Calculated properties

crystal & space group & method & remark & energy of mixing from Y6WO12 and Lu6WO12 in the R-3 structure [meV/atom] \\
\hline
Lu2O12WY4 & No. 2 & HSE06 hybrid DFT & doubtful: it includes the strain energy of another functional's geometry & -0.024 \\